Simulation summary

r2SCAN shifted to the HSE06 gap run on Ba₂Cu₂AlF₁₁ (P3₂, no. 145) finished: direct absorption edge (α = 1 μm⁻¹) = 5.73 eV, calculated onset–gap separation (E_onset − E_gap) = 0.54 eV, direct absorption edge (α = 10 μm⁻¹) = 7.98 eV, direct optical absorption coefficient α at λ = 589 nm = 0.00 per μm, η_max of an ideal 0.5 μm thick solar cell (direct transitions only) = 0.0 %
r2SCAN shifted to the HSE06 gap run on CaUO₂(SeO₃)₂ (P1̄, no. 2) finished: direct absorption edge (α = 1 μm⁻¹) = 3.83 eV, calculated onset–gap separation (E_onset − E_gap) = 0.13 eV, direct absorption edge (α = 10 μm⁻¹) = 4.45 eV, direct optical absorption coefficient α at λ = 589 nm = 0.00 per μm, η_max of an ideal 0.5 μm thick solar cell (direct transitions only) = 0.3 %
r2SCAN shifted to the HSE06 gap run on BaCaTiO₄ (P2₁/m, no. 11) finished: direct absorption edge (α = 1 μm⁻¹) = 5.84 eV, calculated onset–gap separation (E_onset − E_gap) = 0.16 eV, direct absorption edge (α = 10 μm⁻¹) = 6.22 eV, direct optical absorption coefficient α at λ = 589 nm = 0.00 per μm, η_max of an ideal 0.5 μm thick solar cell (direct transitions only) = 0.0 %
r2SCAN shifted to the HSE06 gap run on Ra₂Cu(OH)₆ (P2₁/c, no. 14) finished: direct absorption edge (α = 1 μm⁻¹) = 4.85 eV, calculated onset–gap separation (E_onset − E_gap) = 0.68 eV, direct absorption edge (α = 10 μm⁻¹) = 5.86 eV, direct optical absorption coefficient α at λ = 589 nm = 0.00 per μm, η_max of an ideal 0.5 μm thick solar cell (direct transitions only) = 0.0 %
r2SCAN+U shifted to the HSE06 gap run on LiNiPaO₄ (Imma, no. 74) finished: direct absorption edge (α = 1 μm⁻¹) = 4.81 eV, calculated onset–gap separation (E_onset − E_gap) = 0.21 eV, direct absorption edge (α = 10 μm⁻¹) = 5.32 eV, direct optical absorption coefficient α at λ = 589 nm = 0.00 per μm, η_max of an ideal 0.5 μm thick solar cell (direct transitions only) = 0.0 %
r2SCAN shifted to the HSE06 gap run on beta-VO(PO4) (Pnma) finished: direct absorption edge (α = 1 μm⁻¹) = 3.37 eV, calculated onset–gap separation (E_onset − E_gap) = 0.08 eV, direct absorption edge (α = 10 μm⁻¹) = 3.66 eV, direct optical absorption coefficient α at λ = 589 nm = 0.00 per μm, η_max of an ideal 0.5 μm thick solar cell (direct transitions only) = 1.8 %
r2SCAN+U shifted to the HSE06 gap run on Na₂NiAlF₇ weberite finished: direct absorption edge (α = 1 μm⁻¹) = 6.72 eV, calculated onset–gap separation (E_onset − E_gap) = 0.16 eV, direct absorption edge (α = 10 μm⁻¹) = 7.83 eV, direct optical absorption coefficient α at λ = 589 nm = 0.00 per μm, η_max of an ideal 0.5 μm thick solar cell (direct transitions only) = 0.0 %
r2SCAN shifted to the HSE06 gap run on RbNpF₆ (R3̄, no. 148) finished: direct absorption edge (α = 1 μm⁻¹) = 6.36 eV, calculated onset–gap separation (E_onset − E_gap) = 2.84 eV, direct absorption edge (α = 10 μm⁻¹) = 6.67 eV, direct optical absorption coefficient α at λ = 589 nm = 0.00 per μm, η_max of an ideal 0.5 μm thick solar cell (direct transitions only) = 0.1 %
r2SCAN+rVV10 shifted to the HSE06 gap run on GeBr₂F₁₀ (P2₁/c, no. 14) finished: direct absorption edge (α = 1 μm⁻¹) = 5.34 eV, calculated onset–gap separation (E_onset − E_gap) = 0.41 eV, direct absorption edge (α = 10 μm⁻¹) = 6.39 eV, direct optical absorption coefficient α at λ = 589 nm = 0.00 per μm, η_max of an ideal 0.5 μm thick solar cell (direct transitions only) = 0.0 %
r2SCAN shifted to the HSE06 gap + spin-orbit coupling run on Cs₂BiBr₅ (Pnma, no. 62) finished: direct absorption edge (α = 1 μm⁻¹) = 3.02 eV, calculated onset–gap separation (E_onset − E_gap) = 0.00 eV, direct absorption edge (α = 10 μm⁻¹) = 3.04 eV, direct optical absorption coefficient α at λ = 589 nm = 0.00 per μm, η_max of an ideal 0.5 μm thick solar cell (direct transitions only) = 4.3 %
r2SCAN+rVV10 shifted to the HSE06 gap run on CaBr2·4H2O (P-1) finished: direct absorption edge (α = 1 μm⁻¹) = 5.88 eV, calculated onset–gap separation (E_onset − E_gap) = 0.09 eV, direct absorption edge (α = 10 μm⁻¹) = 6.81 eV, direct optical absorption coefficient α at λ = 589 nm = 0.00 per μm, η_max of an ideal 0.5 μm thick solar cell (direct transitions only) = 0.0 %
r2SCAN+rVV10 shifted to the HSE06 gap run on Al₂SeS₂ (C2/m, no. 12) finished: direct absorption edge (α = 1 μm⁻¹) = 3.11 eV, calculated onset–gap separation (E_onset − E_gap) = 0.24 eV, direct absorption edge (α = 10 μm⁻¹) = 3.99 eV, direct optical absorption coefficient α at λ = 589 nm = 0.00 per μm, η_max of an ideal 0.5 μm thick solar cell (direct transitions only) = 2.2 %